Simulation summary

1. bare Ru(0001), surface Ru atom (bonded to 9 Ru, and to 2 C of the adsorbate; 0.1 Å above the adsorbate-free surface's top heavy atom) beside intact adsorbed RuCpEt(CO)2, coverage 0.99 per nm²: r2SCAN+rVV10 (remark: at best metastable, as a reacted form is lower) lower end of the Ru–Ru bond-length range 2.67 angstrom, longest Ru–Ru bond 2.76 angstrom, minimum Ru–C bond distance to the adsorbed species 2.23 angstrom, maximum Ru–C bond distance to the adsorbate 2.53 angstrom
2. gas-phase dissociative ionization e⁻ + AlMe2(nPr) → AlMe(nPr) + CH3⁺ + 2 e⁻: CCSD(T)//ωB97X-D3(BJ) (remark: not checked against measurements) 0 K thermochemical threshold energy 13.36 eV
3. ZnInGaO4 (indium gallium zinc oxide) in R3m, rhombohedral, K-on-Zn substitution: r2SCAN number of unpaired spins in charge state 0 1, number of unpaired spins in charge state -1 0.0
4. the gas-phase reaction Si(CH3)3(N(CH3)2) + SiF(OH)(OSiH3)2 → Si(CH3)3(OSiF(OSiH3)2) + HN(CH3)2, second reactant: a molecular model of a silanol beside a fluoride; surface modeled: silica: transition-state theory with Eckart tunneling on r2SCAN-D4//ωB97X-D3(BJ) (remark: not checked against measurements) log₁₀ of the second-order rate constant (cm³ molecule⁻¹ s⁻¹) in the infinite-pressure limit at 100 °C -20.5, log₁₀ of the second-order rate constant (cm³ molecule⁻¹ s⁻¹) in the infinite-pressure limit at 200 °C -20.0, log₁₀ of the second-order rate constant (cm³ molecule⁻¹ s⁻¹) in the infinite-pressure limit at 300 °C -19.6, log₁₀ of the second-order rate constant (cm³ molecule⁻¹ s⁻¹) in the infinite-pressure limit at 400 °C -19.3
5. an isolated pair of neutral Al and V atoms, lowest electronic state found: scalar-relativistic r2SCAN energy of the highest occupied orbital at an internuclear distance of 1 Å -3.14 eV, energy of the highest occupied orbital at an internuclear distance of 1.1 Å -3.19 eV, energy of the highest occupied orbital at an internuclear distance of 1.2 Å -2.87 eV, energy of the highest occupied orbital at an internuclear distance of 1.3 Å -3.46 eV, energy of the highest occupied orbital at an internuclear distance of 1.4 Å -3.50 eV, energy of the highest occupied orbital at an internuclear distance of 1.5 Å -3.65 eV
6. aqueous cleavage of the B-N bond of B(OH)2-NHB(NH2)2 (a cluster model of boron nitride) by HF with H3O⁺, 3 additional explicit water molecules, 1 M preassociated etchant, associative pathway: ωB97M-V/SMD//B3LYP-D4 (remark: this method missed its lab check) contribution of the gas-phase electronic energy to Δ‡G at T = 25 °C 33.0 kJ/mol, continuum solvation component of the Gibbs free energy barrier at 25 °C -6.9 kJ/mol, zero-point correction to the Gibbs free energy barrier at 25 °C 5.1 kJ/mol, thermal enthalpy correction to ΔG‡ (excluding ZPE) at 25 °C -4.5 kJ/mol, -TΔS term in the Gibbs free energy barrier at 25 °C 12.2 kJ/mol
7. pyridine adsorbed on Si(100)-(2×1), with one NH2 and one H on each dimer, and every NH2 on the same side of the row, coverage 0.85 per nm², intact: r2SCAN+rVV10 (remark: not checked against measurements) adsorption energy (negative if bound) -0.49 eV
8. gaseous Ru(acac)(CO), name: (acetylacetonato)(carbonyl)ruthenium: ωB97M-V//ωB97X-D3(BJ) (remark: not checked against measurements; a ground state's spin is unsure; not a one-electron transition, so may not be a spectrum's first strong band) vertical electron detachment energy of the anion 1.64 eV
9. CH2C(O)O* → CHC(O)O* + H* on Rh(211): RPBE//rev-vdW-DF2 (remark: not checked against measurements) energy of reaction with all species adsorbed separately 0.20 eV
10. hydrolysis of the Si-Si bond in SiH2(OH)-SiH(SiH3)2 (a cluster model of silicon) in aqueous solution, direct mechanism in pure water, no adduct, 3 extra explicit H2O: r2SCAN-D4/SMD//B3LYP-D4 (remark: this method missed its lab check) ΔG(separated reactants → reactant complex) at 25 °C 9.7 kJ/mol, free-energy barrier from the infinitely separated reactants to the first TS at 25 °C (Si–O bond formation, Si–Si bond rupture and H transfer) 77.1 kJ/mol, G_rel of the intermediate after bond scission and attachment of a new group to the center (25 °C, reference: separated reactants) 50.8 kJ/mol, Gibbs free energy change from the isolated reactants to the second transition state (hydrogen transfer) at 25 °C 46.3 kJ/mol, G(product complex) − G(separated reactants) at 25 °C -73.2 kJ/mol
11. gaseous CHClI, name: chloroiodomethyl radical: ωB97M-V//ωB97X-D3(BJ) C 2p character of the vertically ionized orbital 57 %, I 5p character of the vertically ionized orbital 22 %, Cl 3p character of the vertically ionized orbital 17 %, root-mean-square orbital radius r_rms of the electron removed by vertical ionization 1.7 angstrom
12. a-HfO2 (6.7 OH/nm²), reaction O-[C3H9Si]* + Hf(NMe2)4 → O-Hf(NMe2)3* + [C3H9Si]NMe2 (Hf(NMe2)4 = tetrakis(dimethylamido)hafnium) at a full inhibitor layer of (dimethylamino)trimethylsilane (bound by SiMe3(NMe2) + H* → SiC3H9* + C2H7N; 2.5 per nm²), in-plane cell area 1.19 nm², pressure of the gas 10 Pa: transition-state theory on rev-vdW-DF2//r2SCAN+rVV10 (remark: not checked against measurements; an unconfirmed saddle; one patch of a glass that a learned potential made; other bonds change too; with estimated vibrations) log₁₀ of the net reaction rate per surface site (s⁻¹) at 150 °C, side reactions ignored -19.7, log₁₀ of the net reaction rate per surface site (s⁻¹) at 250 °C, side reactions ignored -17.0, log₁₀ of the net reaction rate per surface site (s⁻¹) at 350 °C, side reactions ignored -15.1